First-principles data

We ran r²SCAN on Ni2IrTe4 (C2/m) and found that its absorptive part of the interband relative permittivity at 0.5 eV is 85, its absorptive part of the interband relative permittivity at 0.75 eV is 58, its absorptive part of the interband relative permittivity at 1 eV is 40, its absorptive part of the interband relative permittivity at 1.25 eV is 29, its absorptive part of the interband relative permittivity at 1.5 eV is 23 and its absorptive part of the interband relative permittivity at 2 eV is 16. We ran r²SCAN on RuPtAl2 (P4/mmm) and found that its absorptive part of the interband relative permittivity at 0.5 eV is 6.7, its absorptive part of the interband relative permittivity at 0.75 eV is 10, its absorptive part of the interband relative permittivity at 1 eV is 16, its absorptive part of the interband relative permittivity at 1.25 eV is 19, its absorptive part of the interband relative permittivity at 1.5 eV is 18 and its absorptive part of the interband relative permittivity at 2 eV is 18. When Sr3Rh4Sb4 (I-43m) is calculated with r²SCAN, the absorptive part of the interband relative permittivity at 0.5 eV is 36, the absorptive part of the interband relative permittivity at 0.75 eV is 38, the absorptive part of the interband relative permittivity at 1 eV is 28, the absorptive part of the interband relative permittivity at 1.25 eV is 25, the absorptive part of the interband relative permittivity at 1.5 eV is 20 and the absorptive part of the interband relative permittivity at 2 eV is 13. We ran r²SCAN on HfTiMoNi (F-43m) and found that its absorptive part of the interband relative permittivity at 3 eV is 26 and its absorptive part of the interband relative permittivity at 5 eV is 9.7.